DFT results

SnGe₅Se₃TeS₂ [Cm] | PBEsol | energy of mixing from SnGe5Se3Te3 and SnGe5Se3S3 in the Cm structure: 5.737 meV/atom
ordered LiCl₀.₇₅Br₀.₂₅ [Pm3̄m], neutral Cl-on-Br antisite defect, 32-site supercell | PBEsol+D3 | calculated widest gap near the Fermi level: 6.184 eV | calculated gap between filled and empty levels: 6.184 eV